Computed values

* Mg4Se3S (P63mc): GGA-PBEsol highest zone-centre vibration of the computed cell 327.2 cm⁻¹, energy of mixing from MgSe and MgS in the P63mc structure 2.899 meV/atom
* monoclinic Sr2MnZnO2Se2 (Cm): PET-OMat-S (machine-learned potential) volume 22.0 Å³/atom